[perturbation theory (r2SCAN)] CuAsTe (space group C2/c, no. 15), temperature: 600, bands: hse06, carriers: electrons, doping: 19: ε∞ used in AMSET = 30.0
[perturbation theory (r2SCAN)] CdMgSb₂ (space group P2₁2₁2₁, no. 19), temperature: 300, bands: hse06, carriers: electrons, doping: 19: ε∞ used in AMSET = 15.8
[perturbation theory (r2SCAN)] ZnMgAsI (space group R3̄m, no. 166), temperature: 900, bands: hse06, carriers: electrons, doping: 19: ε∞ used in AMSET = 7.1
[perturbation theory (r2SCAN)] BiBa₃N (space group R3̄m, no. 166), temperature: 600, bands: hse06, carriers: holes, doping: 19: ε∞ used in AMSET = 9.8
[perturbation theory (r2SCAN)] ZnBeSb₄ (space group P4₁, no. 76), temperature: 600, bands: hse06, carriers: electrons, doping: 19: ε∞ used in AMSET = 12.5
[perturbation theory (r2SCAN)] Bi₃Zn₈Sb₁₃ (space group P1, no. 1), temperature: 600, bands: hse06, carriers: electrons, doping: 19: ε∞ used in AMSET = 13.9
[perturbation theory (r2SCAN)] ZnSb₂ (space group Pna2₁, no. 33), temperature: 600, bands: hse06, carriers: electrons, doping: 19: ε∞ used in AMSET = 12.8
[perturbation theory (r2SCAN)] CaPb2SnTe4 (space group R-3m), temperature: 900, bands: hse06, carriers: electrons, doping: 19: ε∞ used in AMSET = 15.9
[perturbation theory (r2SCAN)] α-GeTe (space group R3m), temperature: 600, bands: hse06, carriers: electrons, doping: 19: ε∞ used in AMSET = 31.2
[perturbation theory (r2SCAN)] Cu3Au3Nb2Se8 (space group R3m), temperature: 600, bands: hse06, carriers: holes, doping: 19: ε∞ used in AMSET = 7.4
[perturbation theory (r2SCAN)] Bi₃LaTe₆ (space group C2/m, no. 12), temperature: 900, bands: hse06, carriers: electrons, doping: 19: ε∞ used in AMSET = 12.7
[perturbation theory (r2SCAN)] Al₄InAgTe₈ (space group C2, no. 5): ε∞ used in AMSET = 7.8